DFT results

V2Rh3Ir3 (P-6m2)
functional: r2SCAN
average volume of vanadium atoms by Bader partitioning: 8.7 Å^3
average volume of rhodium atoms by Bader partitioning: 14.4 Å^3
average volume of iridium atoms by Bader partitioning: 16.1 Å^3